Calculated properties

r2SCAN+rVV10 predicts that V₂NbS₆ [C2/m, #12] has a formation energy of -1.1 eV per atom.
r2SCAN+rVV10 gives BiSe2 [C2/m] a formation energy of -0.3 eV per atom.